Calculated properties

At the DD-PBE0 on HSE06 geometries level, the In-Mn pair ($\mathrm{In_{Ga}}$–$\mathrm{Mn_{Ga}}$) in gallium nitride (charge 0, spin 2, about Cs symmetry, nucleus: Mn with 4 N at 1.92 to 2.03 Å, part of the defect and with the most spin) shows a Voronoi atomic spin population ρ of 3.739 electrons. At the ωB97X-D3(BJ) level, the gas-phase ligand exchange Pt(CH$_{3}$)$_{2}$(cod) + SiH$_{2}$Cl$_{2}$ → PtH(CH$_{3}$)(cod) + SiHCl$_{2}$CH$_{3}$ (cod: 1,5-cyclooctadiene) shows an interatomic distance R(Pt-H) of the newly created bond in the first product of 1.59 Å, a Mayer bond order (MBO) of the newly formed Pt–H bond in the first product of 0.92, a Hirshfeld atomic charge of platinum in product 1 of 0.27 e, a length of the newly formed Si–C bond in the second product of 1.85 Å, a Mayer bond order of the new Si-C bond in the second product of 1.15 and a Hirshfeld charge of the silicon atom in the second product of 0.36 e. According to r²SCAN+rVV10//rev-vdW-DF2, RhF$_{6}$* + Al* → RhF$_{5}$* + AlF* on Rh(111) (11.9 Al/nm² precoverage) (cell cross-section 1.01 nm^2) (remark: the same calculation in rev-vdW-DF2 missed its lab check on clean surfaces' barriers; the search may have missed a lower arrangement of the layer; the saddle is mainly another motion than the bond's breaking; the slab's lower magnetic state isn't used; further bonds break past the saddle) has a transition-state energy relative to that on the clean surface, both referenced to the gas phase of -4.02 eV. According to rev-vdW-DF2//r²SCAN+rVV10, the reaction Fe(HCOO)2* + HCOOH(g) → Fe(HCOO)3* + H* (on O) at a top Fe atom (originally bonded to 5 O) on bare (01$\bar{1}$2) surface of α-Fe$_{2}$O$_{3}$ (1.35 nm^2 surface supercell) (remark: not checked against measurements; a state may be metastable; the last uptake includes an O atom's return to its site) has a ligand-uptake reaction energy of -1.02 eV.